Within PET-MAD-S 1.6 (machine-learned potential), the (10-10) surface of La6AlTe2 (P-62m) (14.9 Å film) is found to have a specific surface energy of 0.5 J/m^2.